Calculated properties

LaLuTa2N4O2 [Fmm2, #42] by HSE06 (remark: doubtful: the cell and its end members may not have kept one structure) => energy relative to the composition-weighted average of LaTaN2O and LuTaN2O in their Fmmm forms 1.665 meV atom⁻¹